Calculations on the (11-20) face of Cd3Zn2S2Se3 (space group R3m) (thickness t = 4.1 Å) with r2SCAN yield an electron affinity χ of 3.6 eV.
With PBE0@PBE, we obtain for SbInSeTe2 (space group R3m) a calculated energy band gap of 0.9 eV.
With HSE06, we obtain for ZrTaCo4 (space group F-43m) a magnetic moment per atom of 0.6 μB per atom.
With rVV10, we obtain for Si substituting for Ga (site 1 of 6) in Ga2TeS (space group Cm) (1 in 18) a calculated widest DOS gap near the Fermi level EF of 0.750 eV and a calculated gap between the highest occupied and lowest unoccupied levels of 0.000 eV.
Calculations on the (101) face of La2SbO2 (space group I4/mmm) (thickness t = 11.5 Å) with LDA yield a D(E) averaged from about 0.2 eV below to about 0.2 eV above EF of 0.103 states/eV per atom.
With LDA, we obtain for Ir on the Pt site (Ir_Pt) in PtZn3 (space group I4/mmm) (1 out of 9) a D(E) averaged from about 0.4 eV below to about 0.4 eV above EF of 0.235 states/eV per atom.
With SG4, we obtain for Ti4Mo4C3N5 (space group P3m1) a D(E) averaged from about 0.4 eV below to about 0.4 eV above EF of 0.509 states/eV per atom.
Calculations on CaPtAs (space group P-6m2) with r2SCAN yield a unit-cell edge length a of 4.201 angstrom, a length of lattice vector c of 12.66 angstrom, a ρ_calc of 7.986 g/cm³, a mean distance to the closest neighbouring atom of 2.685 angstrom and a shortest nearest-neighbor distance of 2.425 angstrom.
Calculations on the (110) face of Sc3Rh2Al (space group P4/mmm) (thickness t = 9.1 Å) with PBEsol yield a work function of 4.0 eV.
Calculations on ScFeGa3 (space group Pm-3m) with r2SCAN yield a D(E) averaged from about 0.4 eV below to about 0.4 eV above EF of 0.482 states/eV per atom, a spin polarisation near the Fermi level of -23.82 % and a largest local spin magnetic moment μ_spin of 1.276 Bohr magnetons.
Calculations on the (100) surface of Ca2CdSbBi (space group Cmc21) (4.7 Å film) with HISS yield a calculated direct gap Eg,dir of 1.281 eV.
Calculations on Ru2Ni3Cu2 (space group R-3m) with r2SCAN yield a D(E) averaged from about 0.4 eV below to about 0.4 eV above EF of 1.020 states/eV per atom, a spin polarisation near the Fermi level of -40.54 % and a largest local spin magnetic moment μ_spin of 0.826 Bohr magnetons.
Calculations on CsRbCd2Sb2 (space group P4mm) with PBEsol yield a compression modulus of 20 GPa.
Calculations on As substituting for P in BaPd2PSb (space group Fmmm) (1 in 6) with PET-OMat-S (machine-learned potential) yield an energy of substitution of 0.0 eV.
With HSE06, we obtain for a neutral missing Pd atom (V_Pd) (site 1 of 3) in Pd3NiSe6 (space group R3) (supercell of 30 atoms) a D(E) averaged from about 0.4 eV below to about 0.4 eV above EF of 0.414 states/eV per atom.
With LDA, we obtain for an ultrathin sheet of Ge2O3 (space group R-3) (2-layer) an electron affinity χ of 2.7 eV.
Calculations on a neutral S vacancy in VPdS2 (space group P-6m2) (36-atom cell, from the pure elements) with r2SCAN yield a ΔEf of 3.2 eV.
With WC, we obtain for the (110) surface of Sn5Te6 (space group C2/m) (12.4 Å film) (remark: doubtful: it includes the strain energy of another functional's geometry) a γ_surf of 0.3 J/m².
Calculations on VGa3 (space group I4/mmm) with r²SCAN+SOC yield a calculated energy band gap of 0.0 eV.
With r²SCAN+SOC, we obtain for Zn substituting for Ga in PdNiCuGa (space group I-4m2) (1 in 8) a D(E) averaged from about 0.4 eV below to about 0.4 eV above EF of 0.330 states/eV per atom.
With SG4, we obtain for Nb on the Ta site (Nb_Ta) in ZrTiTa2Si8 (space group C2) (1 out of 6) a D(E) averaged from about 0.4 eV below to about 0.4 eV above EF of 0.423 states/eV per atom.
With r2SCAN, we obtain for a neutral missing Ni atom (V_Ni) (7-fold site) in Hf2CoNi2Si4 (space group P3m1) (supercell of 36 atoms) an average outward relaxation of the first-neighbor shell around the defect of -0.163 angstrom and a max. displacement of host atoms of 0.534 angstrom.
Calculations on a neutral Ir vacancy in IrPd3Al4 (space group R3) (32-atom cell) with HSE06 yield a D(E) averaged from about 0.4 eV below to about 0.4 eV above EF of 0.310 states/eV per atom.
Calculations on the (010) face of Ta3V2Mo3 (space group Immm) (thickness t = 11.2 Å) with r2SCAN yield a D(E) averaged from about 0.2 eV below to about 0.2 eV above EF of 0.904 states/eV per atom.
With MACE-MPA-0 (machine-learned potential), we obtain for Hf2Rh2Au (space group P4/mbm) a heat of formation of -0.8 eV per atom.
With r2SCAN, we obtain for the (10-10) surface of LiOsF6 (space group R-3) (4.6 Å film) a calculated energy band gap of 1.2 eV.
With SCAN, we obtain for S on the Se site (S_Se) (site 1 of 3) in ordered MoSe0.75Te1.25 (space group Pm) (1 out of 6) (remark: doubtful: it includes the strain energy of another functional's geometry) an energy of substitution of -0.3 eV.
With HSE06, we obtain for Ca on the Ti site (Ca_Ti) in L21 TiCu2Al (1 out of 8) an energy of substitution of 0.6 eV.
With HSE06, we obtain for Y on the Th site (Y_Th) in ThCuAsO (space group P4/nmm) (1 out of 8) a D(E) averaged from about 0.4 eV below to about 0.4 eV above EF of 0.075 states/eV per atom.
With LDA, we obtain for Cd on the Pt site (Cd_Pt) in L12 Pt3In (space group Pm-3m) (1 out of 24) (remark: doubtful: it includes the strain energy of another functional's geometry) an energy of substitution of -0.2 eV.
Calculations on a neutral Ba vacancy in BaAlSiF (space group P4/nmm) (32-atom cell, from the pure elements) with r2SCAN (remark: doubtful) yield a ΔEf of 5.0 eV.
With WC, we obtain for a (111)-oriented film of Ti3Ga (~9 Å thick, outermost Ga replaced by Au) a magnetic moment per atom of 0.1 μB per atom.